DFT results

Within BLYP, Sn on the P site ($\mathrm{Sn_{P}}$) (next to 1 La, 2 Sc and 3 Y) in LaY$_2$ScP$_4$ (lanthanum yttrium scandium phosphide) in P2/m, #10 (1 out of 16) (remark: doubtful: it includes the strain energy of another functional's geometry) is found to have a substitutional energy of 2.74 eV. A two-dimensional (2D) nanosheet of InSiTe$_3$ in P$\bar{3}$1m, #162 (thickness of 3 layers) was studied in SevenNet-l3i5+D3(BJ) (machine-learned potential), where its cleavage energy E$_{cl}$ equals 0.30 J/m^2. Within PBEsol, the (10-11) surface of PtCu6 in R-3m (10.4 Å film) is found to have a DOS near E$_F$ (about ±0.2 eV) of 0.345 states/eV per atom. A neutral vacant Pd site ($\mathrm{Va_{Pd}}$) in intermetallic Sc$_3$PdAg$_2$ in P4/mmm, #123 (vs. pure elements, 24 atoms/cell) was studied in HSE06 (remark: doubtful: it includes the strain energy of another functional's geometry), where its energy of formation equals 2.77 eV. Cu on the Zn site ($\mathrm{Cu_{Zn}}$) in CdSnZnO$_3$ (cadmium tin zinc oxide) in P2$_1$/m, #11 (1 out of 4) was studied in rVV10, where its substitutional energy equals 1.72 eV. S on the Br site ($\mathrm{S_{Br}}$) (4-fold site) in TlSnBr$_3$ (thallium tin bromide) in Cmcm, #63 (1 out of 18) was studied in r²SCAN+rVV10 (remark: doubtful), where its substitutional energy equals 1.33 eV. Sb on the As site ($\mathrm{Sb_{As}}$) in Sc$_3$AsS$_2$ in P$\bar{3}$m1, #164 (1 out of 4) was studied in r2SCAN, where its lattice constant a equals 3.776 Å, its lattice constant c equals 9.230 Å, its average distance from the dopant site to its 6 nearest neighbors equals 2.804 Å and its volume change per atom equals 1.996 %. A neutral Y antisite on the Te site ($\mathrm{Y_{Te}}$) in Y$_5$SnTe$_4$ (yttrium tin telluride) in I4/m, #87 (supercell size: 30 atoms) was studied in PBEsol, where its DOS near E$_F$ (about ±0.4 eV) equals 0.526 states/eV per atom.